Simulation summary

DFT-HSE06 run on 4H-SiC (space group P63mc), Os on Si's site, 4H polytype, charge +1, spin 1/2, on the quasi-cubic site of Si, about Cs symmetry, nucleus: Si with 4 C at 1.87 to 1.91 Å, 3.11 Å from the atom with the most spin, mean of 4 alike (remark: the isotropic part lacks core polarization) finished: ²⁹Si a_iso = -28.4 MHz, axial component b of the ²⁹Si hyperfine tensor (A∥ = a + 2b) = -3.89 MHz